Computed values

| Crystal | Symmetry | System | Functional | Result |
|---|---|---|---|---|
| monoclinic Sr4CrO6 | C2/c, no. 15 | - | PBE+U | cell length a 9.735 Å; lattice parameter b 9.724 Å; c-axis length 6.954 Å; β (conventional cell) 90.00 deg |
| monoclinic WMoO6 | P2_1/m, no. 11 | (001) in-plane biaxial strain of +2% | r2SCAN+rVV10 | hole effective mass mh* harmonically averaged over directions 1.772 m_0; strain energy 8.434 meV per atom; average in-plane normal stress (+ tensile, − compressive) 5.252 GPa |